BiGa<sub>2</sub>S<sub>4</sub> [P4/nnc]; r²SCAN; low-frequency dielectric constant 14.6
MgCd<sub>2</sub>S<sub>3</sub> [Imm2]; r²SCAN; low-frequency dielectric constant 8.0
half-Heusler ThRhSb; r²SCAN and r²SCAN+rVV10; low-frequency dielectric constant 25.3
BaZnPF [P4/nmm]; r²SCAN; low-frequency dielectric constant 15.9